When Cr_i in CuAu-I Ga0.5Al0.5As (ordered alloy, under the most favorable growth conditions for the defect, Δμ_Cr = -0.07 eV relative to the elemental phase) is calculated with r²SCAN with HSE06 band edges (remark: a lower state may be missing; the defect may not keep this charge in a larger cell; an unsure finite-size correction; not checked against measurements), the formation energy with Fermi level at valence band top (charge +3) is 1.57 eV.
When the gas-phase dipolar dissociation e⁻ + TaF → Ta⁺ + F⁻ + e⁻ is calculated with r²SCAN-D4//ωB97X-D3(BJ) (remark: not checked against measurements; an atom's spin-orbit lowering may be too small), the thermochemical threshold energy at 0 K is 9.99 eV.